We ran PBEsol ΔSCF on r2SCAN+rVV10 geometries on a surface Cu atom (bonded to 9 Cu, and to O of the adsorbate; 0.1 Å above the adsorbate-free surface's top heavy atom; one of 2 alike) beside intact adsorbed Al(OMe)3 on clean Cu(111) surface (1.14 nm⁻² coverage) (remark: its lab check passed, but had no case like this) and found that its Cu 2p3/2 core-level binding energy (CLBE, Fermi-level reference, aligned to one measured peak) is 932.46 eV and its Cu 2p3/2 binding energy shift relative to the substrate peak is -0.35 eV.